[DFT-r2SCAN] HfCuNS(11-20) slab in R-3m, rhombohedral, 7.2 Å film: calculated band gap = 1.16 eV